{"formula": "hexagonal Li2Ba3CuAs3", "sg": "P-6m2", "xc": "GGA-PBE", "net magnetization [μB per atom]": 0.00}